When a neutral Nb vacancy (site 1 of 3) in NbSiC2 (P3m1) (48-atom cell) is calculated with PBEsol, the near-Fermi-level density of states (DOS, window half-width ≈ 0.4 eV) is 0.359 states/eV per atom. We ran PBEsol on the point defect Cd_Ni (site 1 of 3) in CaHfNi10 (P6/mmm) (dopant: Cd, 3.33%) and found that its near-Fermi-level density of states (DOS, window half-width ≈ 0.4 eV) is 1.069 states/eV per atom, its spin polarization near E_F is -20.48 % and its largest atomic spin magnetic moment is 0.281 μ_B.